{"formula": "ScAs(100) grown on RbAlF4(001)", "xc": "r2SCAN+rVV10", "remark": "this method failed a lab check: work of separation", "work of separation (WoS) [J/m^2]": 0.14}